Calculated properties

the aqueous oxidation of the Si-H bond of Si(OH)-H on an edge of a ten-atom cage cut from silicon and capped with H, as on a (100) face (a cluster model of silicon) by peracetic acid with HF (3 further explicit waters, etchant at 1 mol/L, its parts already together, an alternative to the lowest path found, one-step oxidation) was studied in ωB97M-V/SMD//B3LYP-D4 (remark: this method missed its lab check; probably too high, as this functional overestimates saddles with a long O-O bond), where its Δ‡G at 25 °C (greatest increase from the reactants or any preceding local minimum) equals 122.8 kJ/mol.
Within r2SCAN-D4/SMD//B3LYP-D4, the reaction of SiF₃-SiH₃ with H₂O₂/NH₃ in water (Si-Si bond oxidation, silicon cluster model) (3 further explicit waters, etchant at 1 mol/L, its parts already together, multistep oxidation) (remark: this method missed its lab check; a deeper minimum may come first, from which it would be higher) is found to have a Δ‡G at 25 °C (greatest increase from the reactants or any preceding local minimum) of 29.5 kJ/mol and a common logarithm of the transition-state theory (TST) rate per bond per second with 1 molar pre-associated etchant at 25 °C of 7.6.
the aqueous cleavage of the Si-O bond of Si(SiH3)3-OH (a cluster model of silicon) by OH⁻ (3 further explicit waters, etchant at 1 mol/L, associative path) was studied in DLPNO-CCSD(T)/CBS//B3LYP-D4 plus ωB97M-V/SMD solvation (remark: this method missed its lab check), where its Δ‡G at 25 °C (greatest increase from the reactants or any preceding local minimum) equals 63.4 kJ/mol and its log10 of the reaction rate per bond in 1/s from the Eyring equation at 25 °C with 1 M etchant equals 1.7.
Within r2SCAN-D4/SMD//B3LYP-D4, Si-Si bond cleavage in SiH₂(SiH₃)-SiH₃ (a cluster model of silicon) by F⁻ in aqueous solution (4 further explicit waters, etchant at 1 mol/L, an alternative to the lowest path found, associative path) (remark: this method missed its lab check) is found to have a Δ‡G at 25 °C (greatest increase from the reactants or any preceding local minimum) of 108.0 kJ/mol.
H₃PO₄-assisted hydrolysis of the Si–N bond in the silicon nitride cluster model SiF₃-NHSiF₃ in aqueous solution (3 further explicit waters, etchant at 1 mol/L, associative path) was studied in PBE0-D3(BJ)/SMD//B3LYP-D4 (remark: this method missed its lab check; ωB97M-V's Si-N barriers are far below those from measured etch rates), where its Δ‡G at 25 °C (greatest increase from the reactants or any preceding local minimum) equals 43.5 kJ/mol and its log10 of the reaction rate per bond in 1/s from the Eyring equation at 25 °C with 1 M etchant equals 5.2.
Within LC-ωPBE-D3(BJ)/SMD//B3LYP-D4, the Si-Ge oxidation reaction of SiF₃-Ge(SiH₃)₃ (a molecular model of SiGe) with aqueous peroxyacetic acid (3 further explicit waters, etchant at 1 mol/L, an alternative to the lowest path found, multistep oxidation) (remark: this method missed its lab check; ωB97M-V's barriers for Ge and SiGe are far above those from measured etch rates) is found to have a Δ‡G at 25 °C (greatest increase from the reactants or any preceding local minimum) of 64.9 kJ/mol.
Si–Ge bond oxidation in Si(GeH₃)(SiH₃)(OH)-GeH₃ (SiGe model cluster) by aqueous HO₂⁻ (3 further explicit waters, etchant at 1 mol/L, multistep oxidation) was studied in PBE0-D3(BJ)/SMD//B3LYP-D4 (remark: this method missed its lab check; ωB97M-V's barriers for Ge and SiGe are far above those from measured etch rates), where its Δ‡G at 25 °C (greatest increase from the reactants or any preceding local minimum) equals 42.8 kJ/mol and its log10 of the reaction rate per bond in 1/s from the Eyring equation at 25 °C with 1 M etchant equals 5.3.
Within r2SCAN-D4/SMD//B3LYP-D4, water attack on cluster-modeled SiGe (Ge(SiH₃)(OH)₂-SiH₃) with Ge-Si bond rupture in aqueous solution (6 further explicit waters, in pure water, an alternative to the lowest path found, associative path) (remark: this method missed its lab check; the vibrations don't confirm a saddle; ωB97M-V's barriers for Ge and SiGe are far above those from measured etch rates) is found to have a Δ‡G at 25 °C (greatest increase from the reactants or any preceding local minimum) of 138.4 kJ/mol.